compound	space group	system	theory	remark	result
tetragonal Pb$_2$FeBiO$_6$	#123	-	LAK	doubtful	density of states within about 0.2 eV of the Fermi level 0.145 states/eV per atom; spin polarisation near the Fermi level 76.14 %
trigonal GaAl$_2$SbAs$_2$	#156	-	PBE	-	elastic constant C44 30.61 GPa; Poisson's ratio (Hill average) 0.252; Vickers hardness (empirical estimate) 5.082 GPa; longitudinal speed of sound in a polycrystal 4.894 km/s; transverse speed of sound in a polycrystal 2.818 km/s; elastic Debye temperature 315.2 K
tetragonal ordered Mg$_{0.5}$Zn$_{0.5}$Se	#123	-	PBE	-	shear modulus (Hill average) 36.28 GPa; Young's modulus (Hill average) 91.68 GPa; elastic constant C11 113.1 GPa; elastic constant C12 38.08 GPa; elastic constant C13 42.16 GPa; elastic constant C33 110.7 GPa
orthorhombic NbMnP	#62	-1% uniaxial strain along [010]	PBE	-	net magnetic moment 0.37 μB per atom